First-principles data

When an O atom (in a molecule with no bond to the surface; bonded to C and Si; accepting 2 H bonds from O) of intact adsorbed SiMe3(OEt) on Si(100)-(2×1) with every dimer capped by one OH and one H, the OH groups aligned on one side of the row (coverage 0.85 per nm²) is calculated with r2SCAN ΔSCF on r2SCAN+rVV10 geometries (remark: its lab check passed, but had no case like this; the surface is metastable, as it has a lower form), the O 1s binding energy (referenced to the vacuum level of the adsorbate-free surface, calibrated to one measured line) is 537.48 eV. When the aqueous-phase reaction of H₃PO₄, aided by H₃O⁺, with the silicon nitride model compound Si(NH₂)₂F-NHSiH₃ to break the Si–N bond (3 further explicit waters, etchant at 1 mol/L, its parts already together, associative path) is calculated with ωB97M-V/SMD//B3LYP-D4 (remark: this method missed its lab check), the free energy of the H-transfer transition state TS4 relative to the isolated reactants at 25 °C is -75.2 kJ mol⁻¹ and the G_rel of the 6th TS (Si–N bond scission, T = 25 °C, zero at separated reactants) is -80.8 kJ mol⁻¹.